{"formula": "Ge₃Ti₅", "sg": "Fmmm", "xc": "BEEF-vdW", "density of states within about 0.4 eV of the Fermi level [states/eV per atom]": 1.070}
{"formula": "VPt12Zn3", "sg": "P4/mmm", "case": "Ni substituting for Pt (site 2 of 5), 4.17% Ni", "xc": "GGA-PBEsol", "density of states within about 0.4 eV of the Fermi level [states/eV per atom]": 0.802}
{"formula": "CoNi3", "sg": "P-6m2", "case": "(11-20) surface, 7.4 Å film", "xc": "HSEsol", "remark": "doubtful: the cells may be in different spin or electronic states, so their differences needn't come from the stated change", "density of states within about 0.2 eV of the Fermi level [states/eV per atom]": 0.243, "spin polarisation near the Fermi level [%]": -5.03, "largest spin moment on one atom [μB]": 2.272}
{"formula": "Al₂B₄Mo₃Ni", "sg": "Cm", "xc": "r²SCAN", "density [g/cm³]": 6.835, "mean distance to the nearest neighbour [Å]": 2.086, "lattice constant a [Å]": 6.000, "lattice constant b [Å]": 6.302, "lattice constant c [Å]": 5.899, "β of the conventional cell [°]": 104.8}
{"formula": "ordered Sn₀.₇₅Ge₀.₂₅C", "sg": "P4̄3m", "xc": "r²SCAN", "energy of mixing from Sn3Ge5 and Sn3C5 in the P-43m structure [meV/atom]": -286.9}
{"formula": "Sr2Zn3Ga4Si", "sg": "P-4m2", "case": "neutral Zn vacancy (5-fold site), 30-atom cell, from the pure elements", "xc": "GGA-PBEsol", "formation energy [eV]": 1.05}
{"formula": "At₂Br", "sg": "C2", "case": "freestanding sheet, 3 layers", "xc": "TASK", "electron affinity [eV]": 4.88}
{"formula": "LuFe4Ge2", "sg": "P42/mnm", "case": "(100) surface, 7.0 Å film", "xc": "GGA-PBEsol", "work function [eV]": 4.66}
{"formula": "Nb₆Ni₇", "case": "(101̄1)-oriented slab, about 8 Å thick, with Ti for the outermost Nb", "xc": "r²SCAN", "density of states within about 0.2 eV of the Fermi level [states/eV per atom]": 1.159}
{"formula": "Co₃SnTa₂", "case": "(101̄0)-oriented slab, about 13 Å thick (on the ordered crystal's own axes), with Ir for the outermost Co", "xc": "GGA-PBEsol", "work function [eV]": 4.85}
{"formula": "GeSc₂Te", "sg": "R3̄m", "case": "As replacing Te, 1 in 7", "xc": "r²SCAN", "lattice constant a [Å]": 3.994, "lattice constant c [Å]": 19.97, "mean distance from the doped site to its 6 nearest neighbours [Å]": 2.825, "change in volume per atom [%]": -1.730}
{"formula": "S₆Sn₃Te₂Ti", "sg": "P3m1", "case": "neutral interstitial Te, 36-atom cell", "xc": "SOGGA", "remark": "doubtful: the cells may differ in a second way, such as a distortion that only some of them made, so their differences needn't come from the stated change", "density of states within about 0.4 eV of the Fermi level [states/eV per atom]": 0.373}
{"formula": "(010)-oriented RhY₆Zn₅ surface", "sg": "Cmmm", "case": "22.2 Å film", "xc": "HISS", "remark": "doubtful: it includes the strain energy of another functional's geometry", "surface energy [J/m2]": 1.24}
{"formula": "AuBa₄Rh₂Zn", "sg": "P6̄m2", "xc": "HSE06", "calculated band gap [eV]": 0.00}
{"formula": "Mn2Ag2AsS6", "sg": "C2/m", "case": "(110) surface, 15.2 Å film", "xc": "r²SCAN", "remark": "not the ground state; doubtful: it includes the strain energy of another functional's geometry", "surface energy [J/m2]": 0.20}
{"formula": "Hf3C2N", "sg": "P-3m1", "case": "(10-10) surface, 8.4 Å film", "xc": "HSE06", "remark": "doubtful: it includes the strain energy of another functional's geometry", "surface energy [J/m2]": 4.24}